Computed values

With PBEsol ΔSCF on r2SCAN geometries, we obtain for arsenic-site boron in cubic gallium arsenide (charge 0, atom: As with 4 Ga at 2.40 to 2.49 Å, 4.4 Å from the defect) (remark: such values missed their lab check; one k-point can split like atoms by about 0.3 eV; less sure, as charge may have moved towards the hole) an As 3d core-level binding energy shift from the defect-free crystal of 0.16 eV. With HSE06 ΔSCF on r2SCAN geometries, we obtain for a defect pair of silicon-site arsenic and silicon-site aluminum in α-quartz silica (charge 0, atom: As with 4 O at 1.64 to 1.70 Å, part of the defect) (remark: such values missed their lab check) an As 3d core-level binding energy shift relative to substitutional As on the Si site in charge state +1 of -1.27 eV. With HSE06 ΔSCF on r2SCAN geometries, we obtain for a defect pair of hydrogen at an interstitial site and a gallium vacancy defect in CuAu-I ordered In0.5Ga0.5As in No. 115 (In and Ga in alternate (001) planes (the real alloy is mostly random), charge -2, atom: As with 1 Ga at 2.42 Å and 2 In at 2.60 Å, 2.3 Å from the defect) (remark: such values missed their lab check; one k-point can split like atoms by about 0.3 eV) an As 3d core-level binding energy shift from the defect-free crystal of -1.01 eV. With r2SCAN ΔSCF on HSE06 geometries, we obtain for an As atom (bonded to 2 Ga at 2.46 Å and 1 In at 2.67 Å; 2.5 Å from the defect's centre; 0.5 Å into the In0.5Ga0.5As from the interface) at a Ga dangling bond (backed by three As) (charge +1; 1.3 Å into the In0.5Ga0.5As from the interface) in a stack of Al2O3/In0.5Ga0.5As(110) interface (remark: atoms' shifts narrowly missed their lab check; one small model of the interface; the alloy is an ordered stand-in) a ΔBE (As 3d, same atom, with defect minus without) of 0.54 eV.